Computed values

compound	system	functional	result
second intermediate minimum on the reaction profile for Si–N scission by HF2⁻ in the water-solvated silicon nitride model cluster SiF3-NHSi(OH)3	3 further explicit waters, etchant at 1 mol/L, associative path; at this point: adduct	ωB97M-V/SMD//B3LYP-D4	Si-N Wiberg bond order (bond to the leaving group) 0.48; intrinsic atomic orbital charge on the central Si 2.06 e; intrinsic atomic orbital charge on the leaving N -0.99 e
first intermediate in the aqueous cleavage of the Si-N bond of SiF3-NHSiH3 (a cluster model of silicon nitride) by acid hydrolysis with H3O⁺	3 further explicit waters, etchant at 1 mol/L, associative path; at this point: adduct	ωB97M-V/SMD//B3LYP-D4	Si-N Wiberg bond order (bond to the leaving group) 0.76; intrinsic atomic orbital charge on the central Si 1.99 e; intrinsic atomic orbital charge on the leaving N -1.18 e; Si-O Wiberg bond order (new bond) 0.38
third intermediate in the aqueous cleavage of the Si-N bond of Si(NH2)2(OH)-NHSiH3 (a cluster model of silicon nitride) by HF2⁻	3 further explicit waters, etchant at 1 mol/L, associative path; at this point: adduct	ωB97M-V/SMD//B3LYP-D4	Si-N Wiberg bond order (bond to the leaving group) 0.41; intrinsic atomic orbital charge on the central Si 1.80 e; intrinsic atomic orbital charge on the leaving N -0.96 e; Si-F Wiberg bond order (new bond) 0.49
first transition state in the aqueous cleavage of the Si-N bond of Si(NH2)3-NHSi(OH)3 (a cluster model of silicon nitride) by HF with H3O⁺	3 further explicit waters, etchant at 1 mol/L, its parts already together, associative path; at this point: Si-F forms	ωB97M-V/SMD//B3LYP-D4	Si-N Wiberg bond order (bond to the leaving group) 0.87; intrinsic atomic orbital charge on the central Si 1.80 e; intrinsic atomic orbital charge on the leaving N -1.21 e; Si-F Wiberg bond order (forming bond) 0.09
second TS of Si-N bond scission by HCl in aqueous solution (Si(NH2)3-NHSiH3 cluster model of silicon nitride)	3 further explicit waters, etchant at 1 mol/L, its parts already together, associative path; at this point: Si-N breaks	ωB97M-V/SMD//B3LYP-D4	Si-N Wiberg bond order (bond to the leaving group) 0.10; intrinsic atomic orbital charge on the central Si 1.62 e; intrinsic atomic orbital charge on the leaving N -1.01 e
third intermediate in the aqueous cleavage of the Si-N bond of Si(NH2)3-NHSi(CH3)3 (a cluster model of SiCN) by HF	3 further explicit waters, etchant at 1 mol/L, associative path; at this point: adduct	ωB97M-V/SMD//B3LYP-D4	Si-N Wiberg bond order (bond to the leaving group) 0.39; intrinsic atomic orbital charge on the central Si 1.77 e; intrinsic atomic orbital charge on the leaving N -0.93 e; Si-F Wiberg bond order (new bond) 0.48
the fourth intermediate in the aqueous cleavage of the Si-N bond of Si(NH2)3-N(SiH3)2 (a cluster model of silicon nitride) by H2SO4	3 further explicit waters, etchant at 1 mol/L, its parts already together, associative path; at this point: adduct	ωB97M-V/SMD//B3LYP-D4	Si-N Wiberg bond order (bond to the leaving group) 0.63; intrinsic atomic orbital charge on the central Si 1.71 e; intrinsic atomic orbital charge on the leaving N -1.32 e
eighth transition state in the aqueous cleavage of the Si-N bond of Si(NH2)2F-NHSiH3 (a cluster model of silicon nitride) by water (helped by H3PO4)	3 further explicit waters, etchant at 1 mol/L, associative path; at this point: Si-N breaks	ωB97M-V/SMD//B3LYP-D4	Si-N Wiberg bond order (bond to the leaving group) 0.07; intrinsic atomic orbital charge on the central Si 1.88 e; intrinsic atomic orbital charge on the leaving N -1.01 e
first transition state in the aqueous cleavage of the Si-N bond of Si(NH2)3-NHSiH3 (a cluster model of silicon nitride) by water (helped by ethylenediamine)	3 further explicit waters, etchant at 1 mol/L, associative path; at this point: Si-O forms	ωB97M-V/SMD//B3LYP-D4	Si-N Wiberg bond order (bond to the leaving group) 0.76; intrinsic atomic orbital charge on the central Si 1.71 e; intrinsic atomic orbital charge on the leaving N -1.18 e; Si-O Wiberg bond order (forming bond) 0.20
fourth transition state in the aqueous cleavage of the Si-N bond of SiF3-N(SiH3)2 (a cluster model of silicon nitride) by HCl	3 further explicit waters, etchant at 1 mol/L, its parts already together, associative path; at this point: Si-Cl forms and H transfer	ωB97M-V/SMD//B3LYP-D4	Si-N Wiberg bond order (bond to the leaving group) 0.46; intrinsic atomic orbital charge on the central Si 1.96 e; intrinsic atomic orbital charge on the leaving N -1.08 e; Si-Cl Wiberg bond order (forming bond) 0.13
intermediate in the aqueous cleavage of the Si-N bond of Si(NHSiH3)3-NH2 (a cluster model of silicon nitride) by water (helped by HF)	3 further explicit waters, etchant at 1 mol/L, associative path; at this point: adduct	ωB97M-V/SMD//B3LYP-D4	Si-N Wiberg bond order (bond to the leaving group) 0.38; intrinsic atomic orbital charge on the central Si 1.71 e; intrinsic atomic orbital charge on the leaving N -0.77 e; Si-O Wiberg bond order (new bond) 0.54
first transition state in the aqueous cleavage of the Si-N bond of Si(CH3)(OH)2-NHSiH3 (a cluster model of SiCN) by acid hydrolysis with H3O⁺	3 further explicit waters, etchant at 1 mol/L, associative path; at this point: Si-O forms	ωB97M-V/SMD//B3LYP-D4	Si-N Wiberg bond order (bond to the leaving group) 0.53; intrinsic atomic orbital charge on the central Si 1.76 e; intrinsic atomic orbital charge on the leaving N -0.95 e; Si-O Wiberg bond order (forming bond) 0.18
second transition state in the aqueous cleavage of the Si-N bond of Si(NH2)2F-NHSiH3 (a cluster model of silicon nitride) by water (helped by ethylenediamine)	3 further explicit waters, etchant at 1 mol/L, associative path; at this point: H transfer	ωB97M-V/SMD//B3LYP-D4	Si-N Wiberg bond order (bond to the leaving group) 0.73; intrinsic atomic orbital charge on the central Si 1.79 e; intrinsic atomic orbital charge on the leaving N -1.19 e
third intermediate in the aqueous cleavage of the Si-N bond of Si(NH2)(OH)2-N(SiH3)2 (a cluster model of silicon nitride) by acid hydrolysis with H3O⁺	3 further explicit waters, etchant at 1 mol/L, associative path; at this point: adduct	ωB97M-V/SMD//B3LYP-D4	Si-N Wiberg bond order (bond to the leaving group) 0.44; intrinsic atomic orbital charge on the central Si 1.83 e; intrinsic atomic orbital charge on the leaving N -1.09 e
the fourth intermediate in the aqueous cleavage of the Si-N bond of Si(NHSiH3)F2-NHSiH3 (a cluster model of silicon nitride) by water (helped by H3PO4)	3 further explicit waters, etchant at 1 mol/L, associative path; at this point: adduct	ωB97M-V/SMD//B3LYP-D4	Si-N Wiberg bond order (bond to the leaving group) 0.49; intrinsic atomic orbital charge on the central Si 1.87 e; intrinsic atomic orbital charge on the leaving N -0.93 e
second transition state of the Si-N bond-breaking wet-etch reaction of Si(NH2)3-NH2 (SiN_x cluster model) with aqueous NH2O⁻	3 further explicit waters, etchant at 1 mol/L, associative path; at this point: H transfer	ωB97M-V/SMD//B3LYP-D4	Si-N Wiberg bond order (bond to the leaving group) 0.51; intrinsic atomic orbital charge on the central Si 1.70 e; intrinsic atomic orbital charge on the leaving N -0.90 e